DFT results

Task: estimate the DFT-r2SCAN result for a (11-1)-oriented surface of Na3MoN3 [C2/m].
Answer: E_surf 0.48 J/m^2